* ZnBi3Ba4O12 (space group Im-3m): DFT (r2SCAN) L* (CIELAB colour) 49, redness (a*) -5, CIELAB yellow-blue coordinate b* 3, C*ab 6